With PBEsol on HSE06 geometries, we obtain for Zn_Al-Y_Al in corundum (aluminium oxide) (charge 0, spin 1/2, about C1 symmetry, nucleus: Al with 6 O at 1.82 to 1.98 Å, 1.98 Å from the atom with the most spin) (remark: the isotropic part lacks core polarization) an isotropic ²⁷Al HFCC of -11.1 MHz and a b(²⁷Al) = (A∥ − A_iso)/2 of 0.52 MHz.